Task: estimate the r2SCAN on r2SCAN+rVV10 geometries result for a surface Ru atom (bonded to 9 Ru, and to N and Ta of the adsorbate; 0.2 Å above the adsorbate-free surface's top heavy atom; one of 3 alike) beside the adsorbed product of the step Ta(NMe2)5 → Ta(NMe2)4* + NMe2* on bare Ru(0001) (coverage 0.99 per nm²) (remark: the product may have lower forms).
Answer: Bader charge of Ru (ground state) -0.01 e and Bader charge of Ru (with the core hole, counting its charge) -0.27 e